Formula	Space group	Functional	DOS near E_F (about ±0.2 eV) [states/eV per atom]	Spin polarization near E_F [%]	Maximum local spin moment [μ_B]
CoFe5Ni2Pd2	P4/mmm	DFT (PBEsol)	0.870	-59.49	2.883